DFT results

crystal & space group & theory & result & experiment \\
\hline
MgNi4S5 & P-6m2 & r2SCAN+rVV10 & magnetization M 0.0 μB per atom & - \\
NaNbO3 & I41 & DFT-r2SCAN & bulk elastic modulus 52 GPa & NaNbO3 (Pbcm): bulk modulus 157.5 GPa (298 K) \\
CaCdVO3Te & P21 & DFT-r2SCAN & ΔE_f -2.3 eV per atom & - \\
Ba3HfSe5 & P4/mbm, No. 127 & DFT-r2SCAN & calculated smallest direct gap 0.91 eV & - \\
LiFe(SO4)F & P21/c, No. 14 & r2SCAN+U & magnetization M 0.0 μB per atom & - \\
Zn3WO5 & P1, No. 1 & DFT-r2SCAN & ΔE_f -1.7 eV per atom & - \\
MnInAl2 & P4/nmm & DFT-r2SCAN & cell volume per atom 17 Å3/atom & - \\
Ca2NiPdNH & Pmmm, No. 47 & DFT-r2SCAN & calculated bandgap 0.0 eV & - \\
SrMgAsF & P4/nmm & DFT-HSE06 & calculated smallest direct gap 2.15 eV; density ρ 4.09 g/cm^3; decomposition energy ΔE_d (compound minus competing phases) 26 meV per atom & - \\
FeVO3 & P21/c, No. 14 & r2SCAN+U & density ρ 5.23 g/cm^3; decomposition energy ΔE_d (compound minus competing phases) 50 meV per atom & - \\
YV6S8 & P1, No. 1 & DFT-r2SCAN & density ρ 3.96 g/cm^3; decomposition energy ΔE_d (compound minus competing phases) 165 meV per atom; cohesion energy 5.05 eV per atom; electronic density of states at the Fermi level N(E_F) 0.21 per eV per atom & - \\
V3Tc4Mn & Im-3m, No. 229 & r2SCAN+rVV10 & density ρ 9.24 g/cm^3; decomposition energy ΔE_d (compound minus competing phases) 8 meV per atom; cohesion energy 5.94 eV per atom; electronic density of states at the Fermi level N(E_F) 0.62 per eV per atom & - \\
RbBaNbO4 & P4/nmm & G0W0 with the Bethe-Salpeter equation (from r2SCAN) & lowest direct exciton energy (G0W0+BSE) 3.04 eV; calculated exciton binding energy included in the optical gap 0.42 eV & - \\
CsHgS & Cmmm, No. 65 & DFT-r2SCAN & calculated smallest direct gap 2.14 eV; calculated band-gap energy (incl. SOC) 1.79 eV & - \\
AcInSeS & I-4m2, No. 119 & DFT-HSE06 & calculated bandgap 0.6 eV & - \\
Pt3Zn5Sn2 & P63/mmc & DFT-r2SCAN & cell volume per atom 18 Å3/atom & - \\